N3NbTiZr (#107)
functional: PBEsol
formation enthalpy: -1.7 eV atom⁻¹

(001)-oriented AlCo6Fe5 surface (#71), film 17.9 angstroms in thickness
functional: HSEsol
remark: doubtful: it includes the strain energy of another functional's geometry
γ_surf: 3.1 J m⁻²

Sr4Te3 (#166), neutral strontium vacancy (6-fold site), 28-atom simulation cell, Sr-rich chemical potentials
functional: r²SCAN
energy of formation: 2.9 eV

alpha-Al2O3 (R-3c), Mn substituting for Al, 1 in 16
functional: LDA+U
total spin moment per cell: 4 μ_B
largest on-site spin moment: 3.677 μ_B

(100)-oriented CsLi2Sb surface (#59), film 4.8 angstroms in thickness
functional: PBEsol
CBM depth below vacuum: 1.8 eV

CrIr3 (#59), neutral iridium vacancy (site 1 of 2), 32 atoms per supercell
functional: r²SCAN
D(E) averaged from about 0.4 eV below to about 0.4 eV above EF: 0.804 states/eV per atom
spin polarization near EF: 20.36 %
total spin moment per cell: 6.864 μ_B
largest on-site spin moment: 2.046 μ_B

(100)-oriented Si2TiZr2 surface (#127), film 3.4 angstroms in thickness
functional: PBEsol
workfunction: 3.7 eV

Au7CuSn8 (#164), neutral gold vacancy (site 2 of 4), 48-atom supercell, elemental reference states
functional: r²SCAN
energy of formation: 0.8 eV

Ga3AlAs4 (P21)
functional: r²SCAN
lattice constant a: 6.963 Å
b-axis lattice constant: 6.962 Å
cell length c: 6.965 Å

(100)-oriented Fe2Ni5 surface (#15), film 10.9 angstroms in thickness
functional: HSE06
computed E_gap: 0.0 eV

Au4Ca3Y (#229), neutral oxygen interstitial defect, 32 atoms per supercell
functional: r²SCAN
maximum host-atom displacement: 0.533 Å

As8Hf2Ni3Zr2 (#115)
functional: MS2
D(E) averaged from about 0.4 eV below to about 0.4 eV above EF: 0.393 states/eV per atom

Cu2ZrS3, sheet
functional: r²SCAN
CBM depth below vacuum: 4.6 eV

Ba3Pd2Pt7 (#12), neutral barium self-interstitial, 36 atoms per supercell
functional: PBEsol
D(E) averaged from about 0.4 eV below to about 0.4 eV above EF: 0.504 states/eV per atom

Fe4MnNi4Pd (#99), substitutional molybdenum on the iron site (site 1 of 4), 25% Mo-doped
functional: LDA
D(E) averaged from about 0.4 eV below to about 0.4 eV above EF: 1.134 states/eV per atom
spin polarization near EF: -10.76 %
total spin moment per cell: 12.24 μ_B
largest on-site spin moment: 2.602 μ_B

full-Heusler MnRu2Sb
functional: PBEsol+DMFT
largest local d moment surviving at long times in the paramagnet: 3.664 μ_B
largest instantaneous d-shell magnetic moment: 3.805 μ_B

C2SSiTi4 (#187), substitutional phosphorus on the carbon site, substitution level 1/8
functional: SevenNet-l3i5 (machine-learned potential)
energy of substitution: 0.3 eV

CaI6Sr2, substitutional selenium on the iodine site (next to 2 Ca and 1 Sr) in a sheet, substitution level 1/18
functional: HSE06
ionization potential: 7.0 eV

Al4Co2PtRu (#65), neutral cobalt vacancy, 32 atoms per supercell
functional: PBEsol
D(E) averaged from about 0.4 eV below to about 0.4 eV above EF: 0.332 states/eV per atom
spin polarization near EF: 0.39 %
total spin moment per cell: 0.477 μ_B
largest on-site spin moment: 0.164 μ_B

In6AlGa3P10 (Pm)
functional: GFN1-xTB (tight binding)
alloy formation enthalpy from the R3m parent compounds In3Al2P5 and In3Ga2P5: -7.818 meV atom⁻¹

Co4FeNi2Pd (#6)
functional: EAM (force field)
alloy formation enthalpy from the Pm parent compounds FeCo4Pd3 and FeCo4Ni3: 12.99 meV atom⁻¹

(100)-oriented NiO4Ta surface (#109), film 9.8 angstroms in thickness
functional: HSE06
ionization potential: 8.4 eV

ScCrO4 (I41/amd), W substituting for Cr, 1 in 6
functional: r2SCAN+rVV10
D(E) averaged from about 0.4 eV below to about 0.4 eV above EF: 0.253 states/eV per atom
spin polarization near EF: 99.93 %
total spin moment per cell: 6 μ_B
largest on-site spin moment: 1.155 μ_B

A15 IrV3, substitutional rhodium on the iridium site, substitution level 1/8
functional: HSE06
D(E) averaged from about 0.4 eV below to about 0.4 eV above EF: 0.421 states/eV per atom